| Formula | Space group | Case | Theory | Remark | Result |
|---|---|---|---|---|---|
| MoCl5(ads) → MoCl4(ads) + Cl(ads) on Mo(321) at a Si precoverage of 5.4 nm⁻² | - | slab area 1.11 × 10⁻¹⁴ cm² per cell | optB88-vdW//rev-vdW-DF2 | the same calculation in rev-vdW-DF2 missed its lab check on clean surfaces' barriers; an adsorbed state may be short-lived; it may split as it lands | activation barrier from the adsorbed reactant 0.04 eV |
| bond-breaking step HCOOH* → HCOO* + hydrogen adatom on ruthenium (0001) with a preadsorbed PF3 density of 2.9 nm⁻² | - | slab area 1.02 × 10⁻¹⁴ cm² per cell | harmonic transition-state theory on rev-vdW-DF2 | this method missed its lab check on clean surfaces' barriers; any barrier to entering the layer is left out | log10 of the reaction probability per collision from the gas (300 °C, if the layer doesn't block it) 0.0 |
| the reactant complex of the gas-phase oxidative addition IrCp(CO) + HBr → IrHCpBr(CO) | - | triplet | PW6B95-D3(BJ)//ωB97X-D3(BJ) | not checked against measurements; strong spin-orbit coupling is left out | enthalpy at 298 K relative to the separated reactants -32.6 kJ/mol |
| diamond-cubic Ge | Fd-3m | N on Ge's site next to a vacancy of Ge, at the measured lattice, charge 0, spin 1/2, about Cs symmetry, nucleus: Ge with 4 Ge at 2.44 to 2.47 Å, 4.17 Å from the atom with the most spin, mean of 2 alike | HSE06 | probably depends on the cell's size; sensitive to the k-mesh; rough, as it's sensitive to the k-mesh; the isotropic part lacks core polarization | isotropic ⁷³Ge hyperfine coupling a -7.34 MHz; axial ⁷³Ge hyperfine coupling b (A∥ = a + 2b) -2.43 MHz |
| α-cristobalite SiO2(101) surface with 4.9 single silanol groups per nm² | - | surface O atom (bonded to Si, and to V of the adsorbate; 0.4 Å below the adsorbate-free surface's top heavy atom) beside the adsorbed product of the step O-VCl3* + H2O + H2O → O-VCl2(OH)* + HCl + H2O (earlier: VCl4 binds at O-H and loses Cl as HCl), surface concentration Γ = 0.61 nm⁻² | r2SCAN on r2SCAN+rVV10 geometries | the product may have lower forms | Bader charge of O (ground state) -1.28 e; Bader charge of O (with the core hole, counting its charge) -0.79 e |
| bilayer of HfSSe (S-Hf-Se from the bottom) in AbC BaC stacking | - | anion positions in capital letters, lowest atomic plane first | rev-vdW-DF2 | not checked against measurements | electrostatic potential step (vacuum above minus below) -78.8 mV; interlayer shear mode of rigid layers 12.6 cm-1; interlayer breathing mode of rigid layers 29.1 cm-1 |
| reaction BF* + H* → HF* + B* on Rh(100) | - | - | optB88-vdW//rev-vdW-DF2 | not checked against measurements | reaction energy (each species adsorbed separately) 1.45 eV |
| elementary step CHNH2* → NH2* + CH* over Al/Cu-terminated CuAl2(101) (θ phase) | - | - | RPBE//rev-vdW-DF2 | not checked against measurements | reaction energy (each species adsorbed separately) -0.56 eV |
| clean Cu(111) surface | - | surface Cu atom (bonded to 9 Cu, and to Cl of the adsorbate; level with the adsorbate-free surface's top heavy atom; one of 3 alike) beside the adsorbed product of the step TaCl5 → TaCl4* + Cl*, surface concentration Γ = 1.14 nm⁻² | PBEsol ΔSCF on r2SCAN+rVV10 geometries | its lab check passed, but had no case like this; the product may have lower forms | core-level Cu 2p3/2 binding energy (from the Fermi level, calibrated to one measured line) 932.61 eV; core-level Cu 2p3/2 binding-energy shift (relative to the substrate's own line) -0.20 eV |
| gaseous CoCl2(thf) | - | name: dichloro(tetrahydrofuran)cobalt | G0W0@ωB97X-D3(BJ)//ωB97X-D3(BJ) | not checked against measurements | binding energy of occupied level 31 (counted from the highest, with levels of like energy grouped) 18.2 eV; binding energy of occupied level 32 (counted from the highest, with levels of like energy grouped) 18.4 eV; binding energy of occupied level 33 (counted from the highest, with levels of like energy grouped) 20.9 eV; binding energy of occupied level 34 (counted from the highest, with levels of like energy grouped) 20.9 eV; binding energy of occupied level 35 (counted from the highest, with levels of like energy grouped) 23.6 eV; binding energy of occupied level 36 (counted from the highest, with levels of like energy grouped) 24.9 eV |
| amorphous phase of In-Ga-Zn-O with 1:3:2 cation stoichiometry | - | O atom (bonded to 2 Ga and 1 Zn; 2.49 Å from the defect) at an O vacancy with one H 3.9 Å away (charge -1; as H on metal; the missing O was bonded to 2 Ga and 1 Zn; the metals nearest to the vacant site are Zn at 1.2 Å, Ga at 1.8 Å, Ga at 2.2 Å, Zn at 3.1 Å and Zn at 3.6 Å) | LAK on r2SCAN geometries | such values missed their lab check; a learned potential made the glass; metals trap two of the electrons, and in HSE06 such forms are almost never as stable as charge +1; includes a lasting rearrangement of the glass | quadrupole coupling C_Q of ¹⁷O 5.57 MHz |
| cubic boron nitride | - | (H_{i} + Si_{B}) complex, charge 0, C3v symmetry, local vibrational mode: the 2nd highest of 2, 2-fold degenerate | PBEsol at r2SCAN's lattice | - | harmonic wavenumber 1789 cm-1 |